First-principles data

| formula | space group | theory | remark | E_mix (ref. HfCu4Zn and HfMn4Zn, both F-43m) [meV per atom] |
|---|---|---|---|---|
| HfMn2Cu2Zn | Imm2 | PBEsol+SOC | doubtful: it includes the strain energy of another functional's geometry | 127.5 |
| HfMnCu3Zn | R3m | GGA-PBEsol | not the ground state; doubtful: the cell and its end members may not have kept one structure | 138.2 |